Computed values

* monoclinic GeCl2Br2 (C2/c), at 4.5 GPa: GLLB-SC calculated bandgap energy 5.04 eV
* triclinic C6H12N2PdS4 (P-1), -1% biaxial strain in the (100) plane: r2SCAN+rVV10 calculated bandgap energy 2.29 eV
* triclinic C9H6FNO3S (P-1): r2SCAN+D3(BJ)-ATM calculated bandgap energy 3.32 eV
* rhombohedral NiBaF6 (R-3m): SCAN0 calculated bandgap energy 4.95 eV
* U2CoPtPb (Pmc21): LDA calculated bandgap energy 0.00 eV
* tetragonal ordered In0.5Ga0.5Bi (I-42d), +3.6% biaxial strain in the (001) plane: optPBE-vdW calculated bandgap energy 0.00 eV
* cubic TaKO3, +1.5% shear strain between [110] and [001]: HSE06 calculated bandgap energy 3.48 eV; vs experiment: TaKO3 (Pm-3m): band gap = 3.5 eV (n-type)
* rhombohedral HfSnZn2O6 (R3): r2SCAN calculated bandgap energy 3.37 eV